Simulation summary

r2SCAN+rVV10 predicts that the etch step (*O)SiF3 + HF(g) + H2O(g) → *OH + H2O(g) + SiF4(g) (HF breaking the last Si-O back bond, with H2O as the proton's relay) on α-cristobalite SiO2(101) with 4.9 single silanols per nm² (1.63 nm² cell) (remark: not checked against measurements) has a pre-reaction coadsorption energy of the two molecules (negative values indicate binding) of -1.39 eV, a ΔE$_{rxn}$ with reactants and products at infinite separation of 0.01 eV, a ΔE$_{rxn}$ from isolated reactants to adsorbed products (before desorption) of -1.17 eV and an E(both gaseous products desorbed) − E(both adsorbed) of 1.18 eV.
rev-vdW-DF2//r2SCAN+rVV10 predicts that the etch step (*N)2SiF2 + HF(g) + H2O(g) → (*N)SiF3 + *NH + H2O(g) (HF breaking the Si-N back bond, with H2O as the proton's relay; once the site has reacted with 1 HF; the site also has a dative bond to *NH2) on OH/NH-terminated β-Si$_{3}$N$_{4}$(0001) (6.0 OH/nm², 6.0 NH/nm²) (1.50 nm² cell) (remark: not checked against measurements; the surface is metastable, as it has a lower form) has a pre-reaction coadsorption energy of the two molecules (negative values indicate binding) of -1.44 eV, a ΔE$_{rxn}$ with reactants and products at infinite separation of -0.68 eV and a ΔE$_{rxn}$ from isolated reactants to adsorbed products (before desorption) of -1.13 eV.